Within PBEsol0, K2LiTiCl6 (space group P-3m1) is found to have a largest spin moment on one atom of 0.860 μB.